Simulation summary

Formula, Space group, Functional, Result
SnMnCu₂Te₂S₂, No. 5, r²SCAN, spacing between the uppermost valence band and the next one of like spin 0.02 eV
GeF₃, No. 148, r²SCAN, electron DOS effective mass 2.0 m₀; effective density of states in the conduction band at room temperature 6.9e+19 cm^-3; CB1–CB2 separation 1.60 eV; hole effective mass 3.4 m₀; hole DOS mass mdh 13 m₀; valence-band effective DOS at room temperature 1.2e+21 cm^-3
Cr₂NaSe₄, No. 10, r²SCAN, first-neighbor distance r(Cr–Se) 2.51 Å; first-neighbor distance r(Na–Se) 2.98 Å
RuHF₅, No. 15, r²SCAN+rVV10, first-neighbor distance r(H–F) 1.14 Å; first-neighbor distance r(Ru–F) 1.84 Å